DFT results

NbW₃ (Fm3̄m, no. 225) / r2SCAN / bare Drude plasma energy: 7.20 eV / lowest bulk plasmon energy: 15.25 eV / −ε1/ε2 at 633 nm: 0.20 / solar energy absorption of an opaque layer: 36 % / daylight transmittance of a 10 nm film: 21 % / absorptive part ε2 of the interband dielectric function averaged from 800 to 2500 nm: 32
Cs₂Mg(H₂P₂O₇)₂·2H₂O (P1̄, no. 2) / r2SCAN shifted to the HSE06 gap / 589 nm refractive index along an indicatrix axis inclined at 45° to a: 1.52 / refractive index n at 45° from [010] (λ = 589 nm): 1.53 / n (λ = 589 nm, E at 22° to c): 1.56
Li₈Pr₇Ge₁₀ (Cmmm, no. 65) / r2SCAN (remark: metallic, and in good metals electrons carry most of the heat) / ratio of bulk modulus to shear modulus: 1.28 / P-wave velocity VP: 4.77 km s⁻¹ / transverse wave speed cT: 2.95 km s⁻¹ / average acoustic velocity: 3.25 km s⁻¹ / characteristic Debye temperature Θ: 352 K / minimum phonon thermal conductivity: 0.78 W/mK
CaFeSiO₄·H₂O (Cc, no. 9) / r2SCAN+U / average Ca Bader charge: 1.64 e / average Fe Bader charge: 1.44 e / average H Bader charge: 0.63 e / average Si Bader charge: 3.30 e / average O Bader charge: -1.53 e
CaGa₂Te₄ (Cccm, no. 66) / r2SCAN+rVV10 / electron effective mass along [100]: 0.22 m_e / electron effective mass along the c axis: 0.24 m_e / effective electron mass in the b direction: 0.25 m_e
Mg₂CuZn₂ (Cmc2₁, no. 36) / r2SCAN / g(EF): 0.23 per eV per atom
LuNi₂SiH (Cmcm, no. 63) / r2SCAN / interband part of Im ε(ω) at a photon energy of 0.5 eV: 17 / interband part of Im ε(ω) at a photon energy of 0.75 eV: 11 / interband part of Im ε(ω) at a photon energy of 1 eV: 12 / interband part of Im ε(ω) at a photon energy of 1.25 eV: 17 / interband part of Im ε(ω) at a photon energy of 1.5 eV: 16 / interband part of Im ε(ω) at a photon energy of 2 eV: 15
Zr₅Si₂As (I4/mcm, no. 140) / r2SCAN / mean atomic volume: 19.1 Å³/atom